DFT results

| Formula | Symmetry | Case | Theory | Remark | Result |
|---|---|---|---|---|---|
| cubic magnesium oxide | Fm-3m | C-for-O substitution (CO), chemical potentials referenced to the elemental phases | r2SCAN with HSE06 band edges | not checked against measurements | formation energy with Fermi level in mid gap 10.06 eV; most stable charge with Fermi level in mid gap 0.00 e |
| cubic Y2O3 | Ia-3 | F on O's site, with the pure elements as reservoirs | r2SCAN with HSE06 band edges | not checked against measurements | formation energy with Fermi level in mid gap -1.13 eV; most stable charge with Fermi level in mid gap 1 e |
| the gas-phase dissociative electron attachment e⁻ + TiO(OH)2 → Ti(OH)2 + O⁻ | - | - | B2GP-PLYP-D3(BJ)//ωB97X-D3(BJ) | not checked against measurements | thermochemical threshold energy at 0 K 5.63 eV |
| diamond-cubic germanium | - | lattice vacancy next to an interstitial H atom (V_Ge–H_i), at the measured lattice, charge -1, atom: Ge with 3 Ge at 2.48 to 2.51 Å, 2.0 Å from the defect | HSE06 ΔSCF on r2SCAN geometries | such values missed their lab check; the ground state's spin is unsure; one k-point can split like atoms by about 0.3 eV | core-level Ge 2p binding-energy shift (relative to the perfect crystal) -0.94 eV |